First-principles data

Q: What does r2SCAN+rVV10 give for TiW(111) [bcc (111)]/SrMg(111)?
A: The work of separation is 2.65 J/m², the shortest distance across is 2.63 Å and the contact potential is 1.47 eV.

Task: estimate the r2SCAN+rVV10 result for WSi₂(001)/Ti₅Si₄(001).
Answer: work of separation 4.15 J/m², shortest distance across 2.33 Å and contact potential 0.607 eV

Q: What does r2SCAN+rVV10 with HSE06 band edges give for a Pt(111) contact to monolayer GeS (remark: the sheet didn't stay whole; this method failed a lab check: a barrier's change between two contacts, against spectra)?
A: The electron barrier is 1.19 eV and the hole barrier is 1.21 eV.

Q: What does a dielectric-dependent hybrid + spin-orbit coupling give for KTaO3/SrTiO3 on SrTiO3(001)?
A: The hole barrier from the first layer into the second is -0.529 eV, the calculated first layer's gap is 3.85 eV and the calculated second layer's gap is 3.45 eV.

Q: What does r2SCAN+rVV10 give for Zr₃O(101̄1)/ZrPtGe(100)?
A: The work of separation is 3.33 J/m², the shortest distance across is 2.56 Å and the contact potential is -1.83 eV.

Q: What does HSE06 + spin-orbit coupling give for the interface of In₀.₄₃₇₅Ga₀.₅₆₂₅As₀.₆₂₅Sb₀.₃₇₅ with In₀.₆₈₇₅Ga₀.₃₁₂₅As₀.₃₁₂₅P₀.₆₈₇₅ on InP(001)?
A: The electron barrier from the first layer into the second is 0.0296 eV, the hole barrier from the first layer into the second is 0.653 eV, the calculated first layer's gap is 0.404 eV and the calculated second layer's gap is 1.09 eV.

Q: What does r2SCAN with HSE06 band edges give for a MgSr/a-Al₂O₃ gate stack (remark: a learned potential made the glass; doubtful)?
A: The hole barrier is 5.10 eV.

Task: estimate the r2SCAN result for an Y/a-HfSiO₄ gate stack (remark: a learned potential made the glass).
Answer: work function of the parted electrode 2.89 eV

Task: estimate the evGW0 from r2SCAN result for BaZr(BO₃)₂ (space group #167).
Answer: least direct gap by evGW0 7.53 eV

Q: What does r2SCAN+rVV10 give for Ar(110)/BaSnO₃(110), lattice match 2?
A: The work of separation is 0.132 J/m², the shortest distance across is 3.40 Å and the interface dipole is -0.199 eV.

Task: estimate the r2SCAN+rVV10 with HSE06 band edges result for Li₂S(111) deposited on Ca₄Sb₂O(001).
Answer: valence offset (film less substrate) -1.74 eV and conduction offset (film less substrate) 1.22 eV

Q: What does r2SCAN+rVV10 give for InTe(111)/Cu(111)?
A: The work of separation is 1.76 J/m², the shortest distance across is 2.65 Å and the contact potential is -0.854 eV.